compound, space group, functional, result
hexagonal Au5 Sr1, "P6/mmm, hexagonal", r2SCAN+rVV10, ρ_calc 14.18 g/cm^3; decomposition energy (negative if stable) -36 meV atom⁻¹; cohesive energy Ec 3.96 eV per atom; Fermi-level density of states 0.33 per eV per atom
hexagonal C3 Li2 N6 Th1, "P6322, hexagonal", DFT (PBEsol), ρ_calc 3.97 g/cm^3